DFT results

When ZrS₃ [P2₁/m, no. 11] is calculated with PBE+D3(BJ), the B0 is 43 GPa. We ran GGA-PBE on Ag₃In₂BiO₆ [C2/m, no. 12] and found that its B0 is 100 GPa. When MnBiSbTe₄ [R3m, no. 160] is calculated with PET-OMat-S+D3(BJ) (machine-learned potential), the B0 is 38 GPa. We ran GGA-PBEsol on BaCaSn₂O₆ [Fm3̄m, no. 225] and found that its B0 is 156 GPa.